{"formula": "diffusion of the Rh vacancy along the Σ5 (310)[001] symmetric tilt grain boundary in CsCl-type RhAl", "xc": "DFT (PBEsol)", "remark": "not checked against measurements", "segregation energy from the same defect in bulk RhAl (negative if bound) [eV]": -0.16}